Computed values

In3PdSr2 (Cm, monoclinic) by DFT (r2SCAN) -> net magnetic moment μ 0.0 μB/atom
Co3Si (P63/mmc, hexagonal) by DFT (r2SCAN) -> theoretical density 8.03 g cm⁻³, energy relative to the most stable decomposition products 96 meV atom⁻¹, cohesive energy 4.86 eV/atom, density of states at the Fermi level 0.57 per eV per atom
Mg3Hg2Se5 (Imm2) by DFT (r2SCAN) -> theoretical density 5.26 g cm⁻³, energy relative to the most stable decomposition products 16 meV atom⁻¹, cohesive energy 2.84 eV/atom
DyRbO2 (R-3m, rhombohedral) by hybrid DFT (HSE06) (remark: 4f levels left out) -> theoretical energy band gap 5.1 eV
Cd2MgTe3 (Imm2, orthorhombic), temperature: 300 by DFT (r2SCAN) -> κ_ph ∥ c (300 K, BTE, r2SCAN) 5.01 W/m·K, increase in κ_L from natural abundance to isotopically pure at 300 K in r2SCAN 1.6 %
YO (Fm-3m, cubic) by anisotropic Eliashberg theory in PBEsol -> T_c obtained by solving the anisotropic Eliashberg equations 13.9 K
CaPd5Ge (P4/mmm) by DFT (r2SCAN) -> theoretical density 9.11 g cm⁻³, energy relative to the most stable decomposition products 32 meV atom⁻¹, cohesive energy 4.32 eV/atom, density of states at the Fermi level 0.24 per eV per atom
CoMn3Si4 (R3, rhombohedral) by DFT (r2SCAN) -> theoretical density 6.07 g cm⁻³, energy relative to the most stable decomposition products 44 meV atom⁻¹, cohesive energy 4.47 eV/atom, density of states at the Fermi level 0.37 per eV per atom